Calculated properties

Calculations on the Ba$_{4}$SbTe$_{2}$Cl(100) surface (space group #139) (10.3 Å thick film) with HSE yield an average nearest-neighbour interatomic distance of 3.372 Å, a slab thickness between the outermost nuclei of 7.108 Å and a shortest interatomic distance of 3.250 Å. With mBEEF, we obtain for the (010) surface of CdZn2Se3 (space group Cc) (12.3 Å film) an EA of 4.1 eV. Calculations on an atomically thin sheet of InBi$_{2}$Te$_{4}$ (space group #166) (number of layers: 2) with SCAN+rVV10 yield a work function φ of 4.7 eV. Calculations on Ti$_{3}$Ni$_{3}$PtBi$_{4}$ (space group #8) with r²SCAN yield a direction-averaged hole mass m$_{h}$ (harmonic mean) of 0.720 m0 and a Ti$_{3}$Pt$_{4}$Bi$_{4}$–Ti$_{3}$Ni$_{4}$Bi$_{4}$ mixing energy (I$\bar{4}$2m endmembers as reference) of 9.342 meV/atom. With LDA, we obtain for a slab cut parallel to the (001) plane of ScNbGe (thickness t ≈ 7 Å (ordered-cell indices)) a work function φ of 2.8 eV. With r²SCAN, we obtain for Hf substituting for K in KAg2 (space group P63/mmc) (1 in 12) an a-axis lattice constant of 5.785 Å, a cell parameter along the c axis of 9.771 Å, an average of the 16 shortest interatomic distances from the doping site of 3.369 Å and a ΔV$_{atom}$/V$_{atom}$ of -1.995 %. Calculations on the (010) surface of lanthanum indium oxide (LaInO$_{3}$) (space group #11) (8.2 Å thick film) with HSE yield an E$_{vac}$ − E$_{VBM}$ of 6.1 eV. With GGA-PBEsol, we obtain for the HoH$_{2}$O$_{2}$Cl(010) surface (space group #11) (3.6 Å thick film) an EA of 5.0 eV.